We ran r2SCAN with HSE06 band edges on F on O's site in In3PO4 (P63) (site 6c at 0.13 0.55 0.62) and found that its emission width at 300 K (hole capture at charge 0) is 0.35 eV.